DFT results

Q: What does WC give for TaNb3S8 (space group Cmmm)?
A: The DOS near EF (about ±0.4 eV) is 0.526 states/eV per atom.

Q: What does DFT-LDA give for In3Sn (space group I4/mmm)?
A: The DOS near EF (about ±0.4 eV) is 0.467 states/eV per atom.

Q: What does DFT (PBE) give for a neutral missing nitrogen atom (VN) (site 1 of 2) in C1 N3 Zr4 (space group Pmmm) (supercell of 32 atoms)?
A: The DOS near EF (about ±0.4 eV) is 0.325 states/eV per atom.

Q: What does revTPSS give for Co1 Cu1 Ni1 (space group P3m1)?
A: The DOS near EF (about ±0.4 eV) is 1.004 states/eV per atom, the spin polarisation near the Fermi level is -65.03 % and the largest on-site spin moment is 1.655 μB.

Q: What does DFT (PBE) give for a gallium substitutional on aluminum (GaAl) (next to 6 Al, 3 Hf and 3 Nb) in Al2 C2 Hf1 Nb3 (space group P3m1) (25% Ga substitution)?
A: The DOS near EF (about ±0.4 eV) is 0.360 states/eV per atom.

Q: What does RPBE give for F substituting for O (next to 1 Hf and 2 W) in HfW2TiO8 (space group Cmmm) (1 in 16)?
A: The DOS near EF (about ±0.4 eV) is 0.346 states/eV per atom.

Q: What does rSCAN give for a manganese substitutional on lithium (MnLi) in Al2 Li1 Pd1 (space group Fm-3m) (substitution level 1/8)?
A: The DOS near EF (about ±0.4 eV) is 0.239 states/eV per atom.

Task: estimate the rev-vdW-DF2 result for a phosphorus substitutional on selenium (PSe) in 1T-PtSe2 (8.33% P substitution) (remark: doubtful: the average over energy may be far from the value at the Fermi level itself, and can even change the other way).
Answer: DOS near EF (about ±0.4 eV) 0.238 states/eV per atom

Task: estimate the DFT (PBEsol) result for an antimony substitutional on lead (SbPb) in Pb1 S2 Ta1 (space group P63/mmc) (substitution level 1/8) (remark: doubtful).
Answer: DOS near EF (about ±0.4 eV) 0.335 states/eV per atom

Q: What does DFT (PBE) give for ordered W0.75Mo0.25Si2 (space group P2/m)?
A: The DOS near EF (about ±0.4 eV) is 0.130 states/eV per atom.

Task: estimate the DFT (PBE) result for a neutral missing oxygen atom (Va_O) (site 1 of 3) in O8 Ti3 V1 (space group C2/m) (supercell of 36 atoms) (remark: doubtful).
Answer: DOS near EF (about ±0.4 eV) 0.350 states/eV per atom and spin polarisation near the Fermi level 82.39 %

Q: What does DFT (PBE) give for a boron substitutional on carbon (BC) in 312 MAX phase Ti3C2Ge (25% B substitution) (remark: doubtful: the average over energy may be far from the value at the Fermi level itself, and can even change the other way)?
A: The DOS near EF (about ±0.4 eV) is 0.378 states/eV per atom.

Task: estimate the DFT (PBEsol) result for Co1 P1 Re1 (space group Pnma).
Answer: DOS near EF (about ±0.4 eV) 0.792 states/eV per atom

Task: estimate the r²SCAN+SOC result for a vanadium substitutional on molybdenum in Mo1 Ru3 (space group P63/mmc) (16.7% V substitution).
Answer: DOS near EF (about ±0.4 eV) 1.005 states/eV per atom

Task: estimate the revTPSS result for Hg1 Li4 Na2 Pb1 (space group P4/mmm).
Answer: DOS near EF (about ±0.4 eV) 0.392 states/eV per atom

Q: What does DFT (PBEsol) give for neutral interstitial hydrogen (H_i) in Al1 Cu1 Nb2 (space group Pmmm) (supercell of 32 atoms)?
A: The DOS near EF (about ±0.4 eV) is 0.595 states/eV per atom.

Q: What does DFT (r2SCAN) give for Hf1 N3 Ti2 (space group I4/mmm)?
A: The DOS near EF (about ±0.4 eV) is 0.377 states/eV per atom.

Task: estimate the DFT (PBEsol) result for Co1 Nb3 S6 (space group P6322).
Answer: DOS near EF (about ±0.4 eV) 0.495 states/eV per atom

Q: What does DFT (r2SCAN) give for an antimony substitutional on silicon (SbSi) (site 4 of 8) in Si8 Ta1 Ti2 Zr1 (space group Pmm2) (12.5% Sb substitution)?
A: The DOS near EF (about ±0.4 eV) is 0.441 states/eV per atom.

Q: What does DFT (r2SCAN) give for a cobalt substitutional on osmium (CoOs) in B2 ZrOs (12.5% Co substitution) (remark: doubtful)?
A: The DOS near EF (about ±0.4 eV) is 0.253 states/eV per atom.

Task: estimate the DFT (PBE) result for bcc Fe (space group Im-3m).
Answer: DOS near EF (about ±0.4 eV) 0.934 states/eV per atom, spin polarisation near the Fermi level 30.85 % and largest on-site spin moment 2.200 μB
In experiments on Fe (Im-3m), the ordered moment is 2.22 μB (bcc, for Fe, polarised neutron diffraction).

Task: estimate the DFT (r2SCAN) result for a neutral N vacancy (site 3 of 3) in Zr6CN5 (space group P-3m1) (36-atom cell).
Answer: DOS near EF (about ±0.4 eV) 0.284 states/eV per atom

Q: What does r²SCAN+rVV10 give for a neutral molybdenum-on-magnesium antisite defect (MoMg) in Al1 Mg1 Mo4 (space group C2/m) (supercell of 36 atoms)?
A: The DOS near EF (about ±0.4 eV) is 0.687 states/eV per atom.

Task: estimate the DFT (PBE) result for Ga substituting for Cu in Cu3Pt (space group Pm-3m) (1 in 24).
Answer: DOS near EF (about ±0.4 eV) 0.327 states/eV per atom